Calculated properties

Ni3Pd2Co2 in C2/m / DFT-PBEsol / mean bond length between the Co site and its 12 nearest neighbours 2.550 Å
CoMo5 in C2/m / DFT (r2SCAN) / mean bond length between the Co site and its 12 nearest neighbours 2.688 Å
Ni2Co2PtFe2 in C2/m / DFT-PBEsol / mean bond length between the Co site and its 12 nearest neighbours 2.524 Å
NiMn2PdPt2Co2 in C2/m / DFT (r2SCAN) / mean bond length between the Co site and its 12 nearest neighbours 2.679 Å
Ni3PtCo2Mn2 in C2/m / DFT-PBEsol (remark: not the ground state) / mean bond length between the Co site and its 12 nearest neighbours 2.529 Å
Cu2Co in P21/m / DFT-PBEsol (remark: not the ground state) / mean bond length between the Co site and its 12 nearest neighbours 2.488 Å
In2Co3Pd2 in C2/m / DFT-PBEsol / mean bond length between the Co site and its 12 nearest neighbours 2.742 Å
Ni3Co4 in Cm / DFT-PBEsol / mean bond length between the Co site and its 12 nearest neighbours 2.445 Å